DFT results

DFT (PBE) run on intermetallic W₂CuAl₅ in P4/mmm finished: mean density of states in a window of roughly ±0.2 eV centred on EF = 0.117 states/eV per atom
DFT (PBEsol) run on intermetallic MoCu₂Al in F4̄3m finished: mean density of states in a window of roughly ±0.2 eV centred on EF = 0.915 states/eV per atom, ⟨vF⟩ = 2.581 10⁵ m/s, DOS spin polarization near EF = 14.80 %, max. atomic spin moment ms = 0.829 μ_B
PW91 run on intermetallic AuPd₃ in Pm3̄m, on the lattice of AuCu3 (remark: doubtful) finished: mean density of states in a window of roughly ±0.2 eV centred on EF = 1.089 states/eV per atom
PW91 run on LaGa2Al2 in I4/mmm finished: mean density of states in a window of roughly ±0.2 eV centred on EF = 0.418 states/eV per atom
DFT (PBEsol) run on tantalum niobium tungsten carbide Ta₂NbWC₄ in P6̄m2 finished: mean density of states in a window of roughly ±0.2 eV centred on EF = 0.642 states/eV per atom
TPSS run on C1 Ge1 Si1 Sn1 in Pmm2, at 20 GPa finished: mean density of states in a window of roughly ±0.2 eV centred on EF = 0.213 states/eV per atom, ⟨vF⟩ = 9.319 10⁵ m/s
PBEsol+SOC run on ordered ReS₁.₅Se₀.₅, isolated sheet finished: mean density of states in a window of roughly ±0.2 eV centred on EF = 0.246 states/eV per atom
DFT (PBE) run on Li2PdGa in F-43m finished: mean density of states in a window of roughly ±0.2 eV centred on EF = 0.371 states/eV per atom, ⟨vF⟩ = 8.413 10⁵ m/s
LDA (VWN) run on intermetallic Zr₃Mg in Pm3̄n (remark: doubtful) finished: mean density of states in a window of roughly ±0.2 eV centred on EF = 1.049 states/eV per atom
DFT (PBEsol) run on tungsten nitride W₂N in I4₁/amd finished: mean density of states in a window of roughly ±0.2 eV centred on EF = 0.569 states/eV per atom
DFT (PBE) run on B2 PtAl in Pm-3m finished: mean density of states in a window of roughly ±0.2 eV centred on EF = 0.340 states/eV per atom, ⟨vF⟩ = 9.362 10⁵ m/s
DFT (PBEsol) run on intermetallic ZrZn₃ in Fm3̄m finished: mean density of states in a window of roughly ±0.2 eV centred on EF = 0.331 states/eV per atom, ⟨vF⟩ = 5.133 10⁵ m/s
r2SCAN meta-GGA run on Al2 C1 Mg1 Si1 in P3m1, at 3 GPa finished: mean density of states in a window of roughly ±0.2 eV centred on EF = 0.126 states/eV per atom
DFT (PBEsol) run on CuTaCo2 in P4/mmm, on the lattice of TiTaCo2 finished: mean density of states in a window of roughly ±0.2 eV centred on EF = 1.177 states/eV per atom, ⟨vF⟩ = 2.608 10⁵ m/s, max. atomic spin moment ms = 0.000 μ_B
DFT (PBEsol) run on intermetallic Cu₂Al₃ in P3̄m1 finished: mean density of states in a window of roughly ±0.2 eV centred on EF = 0.250 states/eV per atom
DFT (PBEsol) run on ordered Pd₂Si₀.₅Ge₀.₅ in P6̄m2, on the lattice of Co4SiGe finished: mean density of states in a window of roughly ±0.2 eV centred on EF = 0.311 states/eV per atom